{"formula": "calcium lanthanum titanium nitride (Ca₃LaTi₄N₈)", "sg": "Cmm2, No. 35", "case": "(001) face", "xc": "r²SCAN", "surface energy [J/m2]": 1.12}
{"formula": "Mg2AuGa8", "sg": "P4/mmm", "case": "(111) surface", "xc": "r²SCAN", "work function [eV]": 4.22}
{"formula": "lithium indium telluride (LiInTe₂)", "sg": "Pna2₁, No. 33", "xc": "HSE", "theoretical least direct gap [eV]": 2.35, "experiment": "LiInTe2 (tetragonal, I-42d): band gap = 1.5 eV (direct)"}
{"formula": "Fe₂Al₂As₂O₉", "sg": "Pbam, No. 55", "case": "temperature: 300", "xc": "Boltzmann equation in r²SCAN+U", "mean width of the phonons, as a share of their frequency, in r2SCAN+U at 300 K [%]": 1.6, "share of the lattice thermal conductivity that is tunnelling between modes at 300 K by the Boltzmann equation in r2SCAN+U [%]": 6.00}